{"formula": "InFeB2O6", "sg": "R-3", "case": "120° spin spiral", "xc": "LDA+U", "magnetic moment [μB/atom]": 0.00}
{"formula": "ordered MnHgSe0.5Te1.5", "sg": "Cm", "xc": "PBEsol", "remark": "doubtful: it relaxed to a cell whose proportions differ from the given one's by over 8%", "magnetic moment [μB/atom]": 1.23}
{"formula": "monoclinic TbHO2", "xc": "HSE06", "magnetic moment [μB/atom]": 1.50}
{"formula": "LaFe2Ga", "sg": "P63/mmc", "xc": "LDA", "magnetic moment [μB/atom]": 0.74}
{"formula": "Y2MnZrS6", "sg": "R3", "xc": "LDA", "magnetic moment [μB/atom]": 0.50}
{"formula": "Zr2VN3", "sg": "Immm", "case": "+1% strain along [100], no Poisson relaxation", "xc": "PBEsol", "magnetic moment [μB/atom]": 0.20}
{"formula": "CoNiCu3", "sg": "Imm2", "xc": "r2SCAN+rVV10", "magnetic moment [μB/atom]": 0.48}
{"formula": "VRuFe2", "sg": "P4/mmm", "xc": "MS1", "remark": "doubtful", "magnetic moment [μB/atom]": 0.66}
{"formula": "Co2Cu3Al3", "sg": "Pmmm", "xc": "SOGGA", "magnetic moment [μB/atom]": 0.08}
{"formula": "Co3CuAl3", "sg": "R3m", "case": "+3% uniaxial strain along [0001], other dimensions held", "xc": "GAM", "magnetic moment [μB/atom]": 0.61}
{"formula": "MnCo2Pd5", "sg": "Cmmm", "xc": "WC", "magnetic moment [μB/atom]": 1.13}
{"formula": "Fe3Cu4", "sg": "R3", "xc": "HSE06", "magnetic moment [μB/atom]": 1.32}
{"formula": "TiCo", "sg": "Pm-3m", "xc": "r2SCAN", "magnetic moment [μB/atom]": 0.45}
{"formula": "Fe4GaGe3", "sg": "R3", "xc": "PBEsol", "magnetic moment [μB/atom]": 0.64}
{"formula": "Ti2VSSe5", "sg": "P3m1", "case": "on the lattice of Hf2VSSe5", "xc": "TM", "magnetic moment [μB/atom]": 0.12}
{"formula": "Ba2TbSbO6", "sg": "Fm-3m", "xc": "r2SCAN0", "magnetic moment [μB/atom]": 0.60}